| formula | symmetry | case | functional | result |
|---|---|---|---|---|
| SrCuBi | P6₃/mmc, hexagonal | (11-24) surface plane | r2SCAN meta-GGA | specific surface energy 0.64 J/m^2 |
| Sm₃WO₆(BO₃) | P6₃, hexagonal | - | r2SCAN meta-GGA | density ρ 7.50 g/cc; energy above the lowest-energy combination of other phases -15 meV atom⁻¹ |